DFT results

* tetragonal AuCu5Sn2 intermetallic (space group I4/mmm, No. 139): DFT-PBEsol average DOS within approximately ±0.2 eV of the Fermi level 0.308 states/eV per atom
* orthorhombic InB4P4Sb (space group Imm2, No. 44): DFT-PBEsol average DOS within approximately ±0.2 eV of the Fermi level 0.108 states/eV per atom, isotropic shear modulus μ (Hill approximation) 78.23 GPa, E_VRH 194.1 GPa, ν_H 0.241, H_V (empirical estimate) 11.81 GPa, longitudinal wave velocity of the polycrystalline aggregate 7.149 km/s
* rhombohedral Pd3Si2 (palladium silicide) (space group R-3m, No. 166), +2.4% biaxial strain in the (0001) plane: DFT (LDA) average DOS within approximately ±0.2 eV of the Fermi level 0.512 states/eV per atom
* hexagonal Nb2BSb (space group P63/mmc, No. 194), on the lattice of Nb2BAs: DFT-PBEsol average DOS within approximately ±0.2 eV of the Fermi level 0.307 states/eV per atom
* MgAgCu2 (space group P4/mmm): WC average DOS within approximately ±0.2 eV of the Fermi level 0.305 states/eV per atom, avg. Fermi velocity v_F 10.56 10⁵ m/s
* trigonal ZnWF6 (zinc tungsten fluoride) (space group P312, No. 149): DFT-r2SCAN (remark: doubtful: a missing or small moment may come from starting with too little spin, or none) average DOS within approximately ±0.2 eV of the Fermi level 1.686 states/eV per atom
* A15 Ta3Sn: optB88-vdW average DOS within approximately ±0.2 eV of the Fermi level 1.259 states/eV per atom
* cubic BaSn2 intermetallic (space group Fd-3m, No. 227): PBEsol+D3(BJ) (remark: doubtful) average DOS within approximately ±0.2 eV of the Fermi level 0.529 states/eV per atom